Simulation summary

According to HSE06 hybrid DFT, Tc on the Si site (Tc$_{\mathrm{Si}}$) in 4H-carborundum (P6$_{3}$mc) (4H polytype, charge +1, spin 1, on the quasi-cubic site of Si, about C3v symmetry, nucleus: Si with 4 C at 1.88 to 1.90 Å, 3.15 Å from the atom with the most spin, mean of 9 alike) (remark: the isotropic part lacks core polarization) has a principal ²⁹Si hyperfine value (smallest in size) of -17.4 MHz, a principal ²⁹Si hyperfine value (middle in size) of -17.6 MHz and a principal ²⁹Si hyperfine value (largest in size) of -23.5 MHz.